Computed values

optB86b-vdW predicts that Ir incorporated on the Ru sublattice (Ir_Ru) in CuNiRu (No. 156) (1 in 9) has a N(E) within ~0.4 eV of EF of 1.204 states/eV per atom.
PET-OMat-S (machine-learned potential) predicts that the (10-10) surface of Cu3Ni6SbSn2 (No. 164) (7.2 Å film) has a surface energy per unit area of 1.24 J/m².
vdW-DF-C09 predicts that the (100) surface of Ni2PtW (No. 119) (3.6 Å film) has a calculated band gap Eg of 0.00 eV.
r2SCAN predicts that a neutral vacancy on the Pt sublattice (V_Pt) in Ge4NiPtZr2 (No. 6) (32-atom cell) (remark: doubtful: the cell, or its vacuum, may be too small for this result) has a N(E) within ~0.4 eV of EF of 0.525 states/eV per atom.
PBEsol predicts that Cl9Cs4In2Se (No. 8) (far pair) has a total spin moment per cell of 2 μB, a highest spin moment of any atom of 0.590 μB and a pair interaction energy E_int (negative values indicate attraction) of -0.396 eV.
r2SCAN predicts that Co incorporated on the Ni sublattice (Co_Ni) in NiRhSi2 (No. 99) (25% Co) has a N(E) within ~0.4 eV of EF of 0.500 states/eV per atom.
PBEsol gives neutral Sc on the Ni site (Sc_Ni) in AlNiO4Sc (No. 74) (28-atom cell, from the pure elements) (remark: not the ground state) an E_f of -5.75 eV.
r2SCAN gives ordered In0.5Ga1.5NAs (No. 160) an average volume per atom of 17.8 Å³ per atom.
r2SCAN predicts that a neutral C vacancy in K2MgC2O6 (R-3m) (33-atom cell, from the pure elements) (remark: doubtful: it includes the strain energy of another functional's geometry) has an E_f of 10.12 eV.
LDA gives a neutral vacancy on the Ni sublattice (V_Ni) in Fe2Hf3Ni (No. 123) (24-atom cell, from the pure elements) (remark: doubtful: it includes the strain energy of another functional's geometry) an E_f of 1.71 eV.
r²SCAN+rVV10 predicts that CoBiAsO5 (P-1) has a highest spin moment of any atom of 2.623 μB.
r2SCAN gives Zr incorporated on the Ti sublattice (Zr_Ti) in ordered Hf0.5Ti0.5CuGe2 (No. 99) (1 in 4) a substitution energy of -0.59 eV.
B3LYP gives a neutral vacancy on the Zn sublattice (V_Zn) in RbSb2TlZn2 (No. 164) (24-atom cell) (remark: doubtful) a total spin moment per cell of 0.498 μB and a highest spin moment of any atom of 0.168 μB.
mTASK gives the (110) surface of FeMoV2 (No. 225) (8.3 Å film) a N(E) within ~0.2 eV of EF of 0.738 states/eV per atom.
PET-MAD-S 1.6 (machine-learned potential) gives Br substituting for Se in Sc2SeS (P63/mmc) (1 in 8) a substitution energy of 1.14 eV.
r2SCAN gives a neutral vacancy on the Y sublattice (V_Y) in Al2Ga3Y (No. 164) (36-atom cell) an average outward displacement of the defect's nearest neighbors of -0.120 Å and a largest host-atom relaxation distance of 0.256 Å.
SCAN+rVV10 gives the (100) surface of GaSi2Y2 (No. 71) (8.0 Å film) a N(E) within ~0.2 eV of EF of 0.521 states/eV per atom.
r²SCAN+SOC gives a neutral vacancy on the Cu sublattice (V_Cu) in CuRh3Sc4 (No. 123) (32-atom cell) a N(E) within ~0.4 eV of EF of 0.494 states/eV per atom.
mBEEF predicts that the (100) surface of AuMg6Zn (No. 139) (11.4 Å film) has an E_vac − EF of 4.03 eV.
HSE06 predicts that a (100)-oriented film of Ni3Pt4W2 (about 8 Å thick (on the ordered crystal's own axes), with Pd for the outermost Ni) has a calculated band gap Eg of 0.00 eV.
PBEsol predicts that the (001) surface of HfZr5In6 (Immm) (19.8 Å film) has a surface energy per unit area of 1.38 J/m².
r2SCAN predicts that the (110) surface of Ca3Al2Ge4 (C2/m) (11.5 Å film) has an E_vac − EF of 3.45 eV.
PBEsol gives the (10-11) surface of Mg2YAs2 (P-3m1) (13.1 Å film) a N(E) within ~0.2 eV of EF of 0.359 states/eV per atom.
HSE06 gives the (100) surface of PtRh8 (No. 139) (8.1 Å film) an E_vac − EF of 4.26 eV.